Computed values

| crystal | system | method | remark | binding energy (positive if bound) relative to interstitial F 5.2 Å into the amorphous La2O3 (Fermi level at the CBM of amorphous La2O3) [eV] |
|---|---|---|---|---|
| V_O–F complex near the a-La2O3/a-SiO2 interface | 6.1 Å from interface 1 on the amorphous La2O3 side | HSE06 hybrid DFT | one site in one model; includes a wider rearrangement of the stack; not checked against measurements | -1.94 |